DFT results

According to DFT (LDA), Pt2SSe3 (Pm, monoclinic) (Pm configuration, 33% heteroatomic pairs) has a heat of formation of -0.4 eV atom⁻¹.

According to PBEsol+D3(BJ), CGe (P3m1, trigonal) ((0001)-plane biaxial strain: -4.5%) has a volume of 11 Å3/atom.

Measurements on Mg2O4Si (forsterite, orthorhombic, Pnma) find a static permittivity of 6.2. At the DFT-PBE level, ringwoodite (Mg2O4Si) shows an ε(0) of 8.

At the DFT-PBE level, GeSi2Sn (Pm, monoclinic) ((010)-plane biaxial strain: +4.5%) shows an energy difference ΔE with respect to the unstrained lattice of 38.98 meV per atom and a half-trace of the in-plane stress tensor (compression negative) of 5.141 GPa.

According to DFT-PBE, As4OSe4Te (Cm, monoclinic) (remark: doubtful: it includes the strain energy of another functional's geometry) has a heat of formation of -0.2 eV atom⁻¹.

According to DFT-PBEsol, Zn4ZrN2As2 (P4/mmm) has a density ρ of 6.482 g/cm^3, a ⟨dNN⟩ of 2.197 Å, an a of 3.890 Å, a unit-cell parameter c of 8.983 Å and a mean distance between the nitrogen site and the 4 closest atoms of 2.047 Å.

At the DFT-PBE level, Fe4PbSi3 (R3, rhombohedral) shows a density of states within about 0.2 eV of the Fermi energy of 0.831 states/eV per atom, a spin polarization near EF of -75.51 % and a maximum site-projected spin moment of 1.522 Bohr magnetons.

At the LAK level, Mo2Si4TiZr (Pmm2, orthorhombic) shows a density of states within about 0.2 eV of the Fermi energy of 0.502 states/eV per atom.

According to SevenNet-0 (machine-learned potential), Co2CrSb2Ti (R3m, rhombohedral) (remark: without LO-TO splitting) has a highest phonon wavenumber at q = 0 (without LO–TO splitting) of 201 cm-1.

At the LAK level, O6ScTaTi (P42nm, tetragonal) shows a directionally averaged hole effective mass (harmonic mean) of 2.215 m₀.

At the LAK level, a sheet of ScAlO3 (remark: doubtful) shows a directionally averaged hole effective mass (harmonic mean) of 7.733 m₀.

According to DFT-PBEsol, WMoB4 (R-3m) (+0.75% biaxial strain in the (10-10) plane) has an a of 2.996 Å, a unit-cell parameter c of 42.02 Å, a density ρ of 9.798 g/cm^3, a ⟨dNN⟩ of 1.932 Å, a minimum first-shell coordination distance d_min of W of 2.218 Å and a maximum distance from W to its first-shell neighbors of 2.389 Å.